When a surface Mo atom (bonded to 10 Mo, and to S of the adsorbate; level with the adsorbate-free surface's top heavy atom; one of 3 alike) beside reacted H2S (split into S (on Mo) and 2 × H (on Mo)) on bare Mo(110) (coverage 0.89 per nm²) is calculated with r2SCAN ΔSCF on r2SCAN+rVV10 geometries (remark: other products may be lower), the core-level Mo 3d5/2 binding energy (from the Fermi level, calibrated to one measured line) is 227.82 eV, the core-level Mo 3d5/2 binding-energy shift (relative to the substrate's own line) is -0.07 eV, the initial-state part of the Mo 3d5/2 shift (relative to the substrate's own line) is 0.03 eV and the final-state (screening) part of the Mo 3d5/2 shift (relative to the substrate's own line) is -0.10 eV.